Simulation summary

Task: estimate the r2SCAN+U result for K3Mn2F7 (I4/mmm).
Answer: theoretical least direct gap 4.00 eV

Task: estimate the DFT-r2SCAN result for NiPtTe$_2$ (R3m).
Answer: volume 22.0 Å³ per atom

Q: What does DFT-PBE give for Cs$_2$KCrBr$_6$ (P2$_1$/c)?
A: The energy of formation is -1.42 eV per atom.

Q: What does DFT-HSE06 give for CsS (Immm)?
A: The theoretical band gap is 2.70 eV.

Task: estimate the DFT-r2SCAN result for GdPdAl (Pnma).
Answer: largest atomic moment 7.11 μB, magnetisation 0.00 T, size of the spin polarisation at Fermi level 0.0 % and lead of parallel spins over the best other order -9 meV per magnetic atom

Q: What does r2SCAN+U give for MnFeO$_2$ (Fdd2)?
A: The largest atomic moment is 3.97 μB, the magnetisation is 0.00 T and the lead of parallel spins over the best other order is -150.2 meV per magnetic atom.

Task: estimate the DFT-PBE result for SnO (Pbca).
Answer: energy of formation -1.26 eV per atom
Experiment gives SnO (tetragonal, P4/nmm) a formation enthalpy of -286 kJ/mol, or -1.48 eV/atom.

Task: estimate the DFT-PBE result for Sr$_2$Rh$_5$B$_4$ (Fmmm).
Answer: density 7.64 g/cm³, energy above competing phases -1 meV/atom, cohesive energy 5.73 eV/atom and states at Fermi level 0.44 per eV per atom

Task: estimate the DFT-r2SCAN result for Cs$_4$Ni$_2$Co$_2$O$_9$ (P-3m1).
Answer: volume 21.2 Å³ per atom

Q: What does r2SCAN+U give for VICl$_2$ (P-1)?
A: The density is 3.43 g/cm³.

Task: estimate the DFT-r2SCAN result for Ce3In (Pm-3m).
Answer: largest atomic moment 1.34 μB, magnetisation 0.47 T, size of the spin polarisation at Fermi level 70 % and lead of parallel spins over the best other order 38 meV per magnetic atom

Task: estimate the DFT-PBEsol result for La$_3$Y$_3$FePb$_2$ (P-62m).
Answer: volume 29.2 Å³ per atom

Q: What does DFT-PBE give for TiBH (R-3m)?
A: The energy of formation is -0.77 eV per atom.

Q: What does r2SCAN+D4 give for C$_3$H$_3$S$_2$Br (Cmcm)?
A: The volume is 16.0 Å³ per atom.

Task: estimate the r2SCAN+U result for YFe(BO3)2 (R32).
Answer: density 4.19 g/cm³ and energy above competing phases 26 meV/atom

Q: What does DFT-PBE give for Fe2As (P-62m)?
A: The density is 8.23 g/cm³, the energy above competing phases is 91 meV/atom, the cohesive energy is 4.32 eV/atom and the states at Fermi level is 0.92 per eV per atom.

Q: What does DFT-r2SCAN give for LaFeNi8Zn4 (I4/mcm)?
A: The net moment is 0.36 μB per atom.

Q: What does r2SCAN+U give for BaCo$_2$O$_3$ (Imm2)?
A: The theoretical least direct gap is 2.74 eV.

Task: estimate the DFT-r2SCAN result for CaRh$_2$O$_4$ (Pnma).
Answer: density 6.79 g/cm³, energy above competing phases -45 meV/atom and cohesive energy 5.14 eV/atom

Q: What does r2SCAN+rVV10 give for PbThO$_3$ (C2/m) (spin-restricted)?
A: The energy of formation is -2.93 eV per atom.

Q: What does DFT-r2SCAN give for MoPd$_2$ (Immm)?
A: The energy of formation is -0.08 eV per atom.

Q: What does DFT-HSE06 give for Li$_5$ReN$_4$ (Pmmn)?
A: The theoretical least direct gap is 4.08 eV.

Task: estimate the DFT-r2SCAN result for Rb$_2$BeF$_4$ (Pnma).
Answer: net moment 0.00 μB per atom

Task: estimate the DFT-r2SCAN result for MAX-phase Cr$_2$AlC.
Answer: density 5.27 g/cm³, energy above competing phases -14 meV/atom, cohesive energy 4.68 eV/atom and states at Fermi level 0.44 per eV per atom
Measurements on it find a density of 5.24 g/cm³ (211 MAX phase).